Computed values

Cd2Li2NP (space group #160) by SevenNet-0 (machine-learned potential) (remark: without LO-TO splitting) => highest-frequency Γ mode without LO–TO splitting 373 cm^-1